Calculated properties

r2SCAN+rVV10 predicts that CsCeS2 [R-3m, rhombohedral] has a rms displacement along one axis at 0 K (Cs) of 0.047 Å, a rms displacement along one axis at 0 K (Ce) of 0.036 Å and a rms displacement along one axis at 0 K (S) of 0.055 Å. r2SCAN+rVV10 gives BaErAgSe3 [Cmcm] a rms displacement along one axis at 0 K (Ag) of 0.046 Å, a rms displacement along one axis at 0 K (Ba) of 0.042 Å, a rms displacement along one axis at 0 K (Er) of 0.036 Å and a rms displacement along one axis at 0 K (Se) of 0.043 Å. r2SCAN+rVV10 gives MgCdZn2Te4 [I-42m] a rms displacement along one axis at 0 K (Mg) of 0.062 Å, a rms displacement along one axis at 0 K (Cd) of 0.047 Å, a rms displacement along one axis at 0 K (Zn) of 0.051 Å and a rms displacement along one axis at 0 K (Te) of 0.041 Å. r2SCAN+U predicts that FeSO3 [R-3, rhombohedral] has a rms displacement along one axis at 0 K (Fe) of 0.046 Å, a rms displacement along one axis at 0 K (S) of 0.045 Å and a rms displacement along one axis at 0 K (O) of 0.061 Å. DFT (r2SCAN) gives L12 ScIr3 [Pm-3m] a rms displacement along one axis at 0 K (Sc) of 0.042 Å and a rms displacement along one axis at 0 K (Ir) of 0.028 Å. r2SCAN+rVV10 predicts that BaSiP2 [C2/c, monoclinic] has a rms displacement along one axis at 0 K (Ba) of 0.043 Å, a rms displacement along one axis at 0 K (Si) of 0.048 Å and a rms displacement along one axis at 0 K (P) of 0.053 Å. r2SCAN+U+rVV10 gives CsFeI3 [C2/c] a rms displacement along one axis at 0 K (Cs) of 0.057 Å, a rms displacement along one axis at 0 K (Fe) of 0.055 Å and a rms displacement along one axis at 0 K (I) of 0.048 Å. DFT (r2SCAN) gives Ti4NbC4 [I4/m, tetragonal] a rms displacement along one axis at 0 K (Ti) of 0.036 Å, a rms displacement along one axis at 0 K (Nb) of 0.034 Å and a rms displacement along one axis at 0 K (C) of 0.051 Å.